Computed values

With r2SCAN, we obtain for monoclinic Hf3Zr2Sb2 (C2/m) an electrons per atom (filled shells, Sb 5p) of 3.6 and a band centre from the Fermi level (filled shells, Sb 5p) of -3.74 eV.